With DFT-PBEsol, we obtain for tantalum zirconium carbide (Ta4ZrC4) (I4/m) a D(E) averaged from about 0.2 eV below to about 0.2 eV above E_F of 0.428 states/eV per atom.